Calculated properties

crystal; case; functional; remark; 0 K thermochemical limit for the reaction [eV]
gas-phase dissociative ionization e⁻ + MoCl5(NMe3) → MoCl4(NMe3) + Cl⁺ + 2 e⁻; -; r2SCAN-D4//ωB97X-D3(BJ); not checked against measurements; 14.89
gas-phase electron-impact dissociative ionization e + CH2FCN → CHFCN⁺ + H + 2e; parent molecule: fluoroacetonitrile; B2GP-PLYP-D3(BJ)//ωB97X-D3(BJ); this method's mean absolute error is over its lab check's limit; 13.64
gas-phase electron-impact dissociative ionization e + AlF(OH)2 → AlF(OH)⁺ + OH + 2e; -; r2SCAN-D4//ωB97X-D3(BJ); not checked against measurements; 13.34
gas-phase ion-pair formation e⁻ + GaMe(OtBu) → Ga(OtBu)⁺ + CH3⁻ + e⁻; -; r2SCAN-D4//ωB97X-D3(BJ); not checked against measurements; 9.57
the gas-phase dissociative electron attachment e⁻ + InMe(NHtBu) → InMe + NHtBu⁻; -; ωB97M-V//ωB97X-D3(BJ); not checked against measurements; 0.64
the gas-phase dissociative electron attachment e⁻ + Ta(O)H → TaH⁻ + O; -; r2SCAN-D4//ωB97X-D3(BJ); "not checked against measurements; a ground state's spin is unsure"; 7.52
dissociative electron capture by gaseous SnCl4 to give SnCl3⁻ and atomic chlorine; -; CCSD(T)//ωB97X-D3(BJ); not checked against measurements; -0.54
gas-phase dissociative electron attachment e⁻ + Mo(NtBu)2H2 → Mo(NtBu)2H + H⁻; -; ωB97M-V//ωB97X-D3(BJ); not checked against measurements; 2.29
electron-induced loss of a singly charged chlorine cation from gas-phase SiH2ClI leaving neutral SiH2I and 2 free electrons; -; r2SCAN-D4//ωB97X-D3(BJ); not checked against measurements; 17.49
gas-phase dissociative electron attachment e⁻ + ScCl3(NCMe) → ScCl2(NCMe)⁻ (rearranged) + Cl; NCMe: acetonitrile; PBE0-D3(BJ)//ωB97X-D3(BJ); not checked against measurements; 1.78
gas-phase dissociative electron attachment e⁻ + SnMe3(dmp) → SnMe2(dmp) + CH3⁻; dmp: 3-dimethylaminopropyl; r2SCAN-D4//ωB97X-D3(BJ); not checked against measurements; 2.73
dissociative electron attachment to gas-phase CoO(OH)2 forming OH⁻ and CoO(OH); -; B2GP-PLYP-D3(BJ)//ωB97X-D3(BJ); "not checked against measurements; the double hybrid and the other functionals disagree"; -0.41